Mo$_2$Al$_2$C in P6$_3$/mmc was studied in r²SCAN+rVV10+SOC, where its ΔE$_f$ equals -0.2 eV/atom. Within DFT (PBEsol), CsGaTe$_2$ in C2/c is found to have a ΔE$_f$ of -0.7 eV/atom. Within r²SCAN+D4, Li$_2$RbPSe$_4$ in I$\bar{4}$2m is found to have a ΔE$_f$ of -1.0 eV/atom. Within SCAN+rVV10, Li$_2$MgHgF$_6$ in R3 is found to have a ΔE$_f$ of -2.9 eV/atom. Hf2SnSb3 in P-4m2 was studied in PET-OMat-S (machine-learned potential), where its ΔE$_f$ equals -0.3 eV/atom. KGaSi in P$\bar{6}$m2 was studied in hybrid DFT (HSE06) (remark: doubtful: it includes the strain energy of another functional's geometry), where its ΔE$_f$ equals -0.1 eV/atom. Within DFT (PBEsol), ZrNbAs in I4/mmm is found to have a ΔE$_f$ of -0.9 eV/atom. Na$_2$YScSeS$_3$ in Pm was studied in MACE-MPA-0 (machine-learned potential), where its ΔE$_f$ equals -1.8 eV/atom. Within optB86b-vdW, Sr2Ca4TeSe5 in C2/m (remark: doubtful: it includes the strain energy of another functional's geometry) is found to have a ΔE$_f$ of -2.0 eV/atom. MgBeZn2O4 in I-42m was studied in WC (remark: doubtful: it includes the strain energy of another functional's geometry), where its ΔE$_f$ equals -2.1 eV/atom. Mn2HgSeTe2 in Cm was studied in DFT (PBEsol) (remark: not the ground state), where its ΔE$_f$ equals 0.0 eV/atom. Sr$_3$Fe$_2$PbO$_9$ in P$\bar{3}$m1 was studied in DFT (r2SCAN), where its ΔE$_f$ equals -2.1 eV/atom. Zr3Bi in P63/mmc was studied in DFT (r2SCAN), where its ΔE$_f$ equals -0.2 eV/atom. Within SOGGA, Mg$_2$ScSn in P4/mmm is found to have a ΔE$_f$ of -0.4 eV/atom. MgLaAg2 in R-3m was studied in RPA@r²SCAN, where its ΔE$_f$ equals -0.2 eV/atom. Within PET-MAD-S 1.6 (machine-learned potential), CaHe$_2$TiF$_6$ in Fm$\bar{3}$m is found to have a ΔE$_f$ of -3.1 eV/atom.